Calculated properties

Task: estimate the rev-vdW-DF2 result for the decomposition step of surface-bound cyclic CH$_2$CH$_2$CH$_2$CHCH to cyclic CH$_2$CH$_2$CHCHCH plus adsorbed H on Ir(100).
Answer: C-H bond length in the transition state (breaking bond) 1.49 angstrom, imaginary frequency of the transition state (magnitude, rigid slab) 772 cm⁻¹, total net Bader charge of the adsorbed species in the TS geometry -0.01 e and ZPE correction to the forward barrier -0.11 eV

Task: estimate the rev-vdW-DF2 result for the surface reaction CH$_3$CH(CH$_2$)NCHCH_ads → CH$_3$C(CH$_2$)NCHCH_ads + H_ads on NiSi(010) terminated by both Ni and Si atoms (axis convention b < a < c).
Answer: C-H bond length in the transition state (breaking bond) 1.75 angstrom, imaginary frequency of the transition state (magnitude, rigid slab) 277 cm⁻¹, total net Bader charge of the adsorbed species in the TS geometry -1.86 e and ZPE correction to the forward barrier -0.16 eV

Q: What does rev-vdW-DF2 give for HCOOH* → COOH* + H* on Mo(321) precovered with 3.0 (CH$_3$)$_3$CN/nm² (1.67 nm² of surface per periodic cell) (remark: the layer has a lower arrangement that the search missed; counts from the reactant's rearranged layer; the search may have missed a lower arrangement of the layer)?
A: The C-H bond length in the transition state (breaking bond) is 1.40 angstrom, the imaginary frequency of the transition state (magnitude, rigid slab) is 546 cm⁻¹, the total net Bader charge of the adsorbed species in the TS geometry is -0.94 e and the ZPE correction to the forward barrier is -0.12 eV.

Q: What does rev-vdW-DF2 give for the reaction Ta((CH3)3CN)(N(CH3)2)3* → Ta(CH3C(CH2)(CH3)N)(N(CH3)2)3* + H* on N-terminated ε-TaN(10-11)?
A: The C-H bond length in the transition state (breaking bond) is 1.46 angstrom, the imaginary frequency of the transition state (magnitude, rigid slab) is 1010 cm⁻¹, the total net Bader charge of the adsorbed species in the TS geometry is -0.52 e and the ZPE correction to the forward barrier is -0.21 eV.

Q: What does rev-vdW-DF2 give for CH$_3$N(CH$_3$)CH$_2$CH$_2$* → CH$_3$N(CH$_3$)CHCH$_2$* + H* on the Al-terminated Ni$_2$Al$_3$(10$\bar{1}$1) surface (remark: the barrier may be too low, as DFT didn't follow the whole path)?
A: The C-H bond length in the transition state (breaking bond) is 1.77 angstrom, the imaginary frequency of the transition state (magnitude, rigid slab) is 387 cm⁻¹, the total net Bader charge of the adsorbed species in the TS geometry is -0.80 e and the ZPE correction to the forward barrier is -0.18 eV.

Task: estimate the rev-vdW-DF2 result for the reaction CHC(O)O* + O* → CC(O)O* + OH* on the Rh(100) surface.
Answer: C-H bond length in the transition state (breaking bond) 1.35 angstrom, d$_{TS}$(H-O), forming bond 1.28 angstrom, imaginary frequency of the transition state (magnitude, rigid slab) 1505 cm⁻¹, total net Bader charge of the adsorbed species in the TS geometry -1.32 e and ZPE correction to the forward barrier -0.12 eV

Task: estimate the rev-vdW-DF2 result for C$_2$H$_6$* → C$_2$H$_5$* + H* on the Al-terminated D0₂₃ ZrAl$_3$(110) surface.
Answer: C-H bond length in the transition state (breaking bond) 1.56 angstrom, imaginary frequency of the transition state (magnitude, rigid slab) 1228 cm⁻¹, total net Bader charge of the adsorbed species in the TS geometry -0.88 e and ZPE correction to the forward barrier -0.17 eV

Task: estimate the rev-vdW-DF2 result for the reaction (EtCp)* → cyclo[C(CHCH3)CHCHCHCH]* + H* on Al-terminated NiAl(100).
Answer: C-H bond length in the transition state (breaking bond) 1.71 angstrom, imaginary frequency of the transition state (magnitude, rigid slab) 822 cm⁻¹, total net Bader charge of the adsorbed species in the TS geometry -2.79 e and ZPE correction to the forward barrier -0.21 eV

Q: What does rev-vdW-DF2 give for the reaction Ru(PhEt)(chd)* → Ru(cyclo[C(CH2CH2)CHCHCHCHCH])(chd)* + H* on Ru(10-15) precovered with 11.8 H per nm² (1.69 nm² cell, PhEt: ethylbenzene, chd: 1,3-cyclohexadiene)?
A: The C-H bond length in the transition state (breaking bond) is 1.54 angstrom, the imaginary frequency of the transition state (magnitude, rigid slab) is 886 cm⁻¹, the total net Bader charge of the adsorbed species in the TS geometry is -0.63 e and the ZPE correction to the forward barrier is -0.14 eV.

Q: What does rev-vdW-DF2 give for the surface reaction CH$_3$NC* → CH$_2$NC* + H* on nickel-terminated δ-Ni$_2$Si(100) (axes b < a < c) precovered with 15.3 silicon atoms/nm² (1.05 nm² of surface per periodic cell) (remark: the barrier may be too high, as the path starts above the reactants' lowest state; the surface itself rearranges)?
A: The C-H bond length in the transition state (breaking bond) is 1.47 angstrom, the imaginary frequency of the transition state (magnitude, rigid slab) is 1083 cm⁻¹, the total net Bader charge of the adsorbed species in the TS geometry is -1.85 e and the ZPE correction to the forward barrier is -0.21 eV.

Task: estimate the rev-vdW-DF2 result for *CH$_2$CHC → *CHCHC + *H on the Si/Ti-terminated Ti$_5$Si$_3$(0001) facet (remark: the program warned about an electronic state).
Answer: C-H bond length in the transition state (breaking bond) 1.49 angstrom, imaginary frequency of the transition state (magnitude, rigid slab) 975 cm⁻¹, total net Bader charge of the adsorbed species in the TS geometry -2.04 e and ZPE correction to the forward barrier -0.13 eV

Task: estimate the rev-vdW-DF2 result for the conversion of adsorbed Pt(cod) into adsorbed Pt(cyclo[CH$_2$CH$_2$CHCHCH$_2$CHCHCH]) and adsorbed H on Pt(111) (cod: 1,5-cyclooctadiene).
Answer: C-H bond length in the transition state (breaking bond) 1.60 angstrom, imaginary frequency of the transition state (magnitude, rigid slab) 549 cm⁻¹, total net Bader charge of the adsorbed species in the TS geometry 0.49 e and ZPE correction to the forward barrier -0.22 eV

Task: estimate the rev-vdW-DF2 result for Co(CH$_2$CHCH$_2$)(CO)$_3$* → Co(CH$_2$CHCH)(CO)$_3$* + H* on the Si-terminated CoSi$_2$(111) surface with 6.1 CH$_2$CHCH$_2$/nm² preadsorbed (1.49 nm² of surface per periodic cell) (remark: the surface itself rearranges).
Answer: C-H bond length in the transition state (breaking bond) 1.43 angstrom, imaginary frequency of the transition state (magnitude, rigid slab) 606 cm⁻¹, total net Bader charge of the adsorbed species in the TS geometry -0.94 e and ZPE correction to the forward barrier -0.17 eV

Q: What does rev-vdW-DF2 give for the reaction CH3C(CH)N* → CH2C(CH)N* + H* on Al/Cu-terminated θ-CuAl2(101) (remark: the surface itself rearranges)?
A: The C-H bond length in the transition state (breaking bond) is 1.71 angstrom, the imaginary frequency of the transition state (magnitude, rigid slab) is 941 cm⁻¹, the total net Bader charge of the adsorbed species in the TS geometry is -2.69 e and the ZPE correction to the forward barrier is -0.17 eV.

Q: What does rev-vdW-DF2 give for *CH$_3$CCH → *CH$_3$CC + *H on the Al/Ru-terminated RuAl(110) facet?
A: The C-H bond length in the transition state (breaking bond) is 1.48 angstrom, the imaginary frequency of the transition state (magnitude, rigid slab) is 798 cm⁻¹, the total net Bader charge of the adsorbed species in the TS geometry is -0.57 e and the ZPE correction to the forward barrier is -0.17 eV.

Task: estimate the rev-vdW-DF2 result for the reaction CH$_3$N(C)CH$_2$CH(CH$_3$)O* + O* → CH$_3$N(C)CH$_2$C(CH$_3$)O* + OH* on the Ni(111) surface.
Answer: C-H bond length in the transition state (breaking bond) 1.64 angstrom, d$_{TS}$(H-O), forming bond 1.10 angstrom, imaginary frequency of the transition state (magnitude, rigid slab) 715 cm⁻¹, total net Bader charge of the adsorbed species in the TS geometry -1.35 e and ZPE correction to the forward barrier -0.18 eV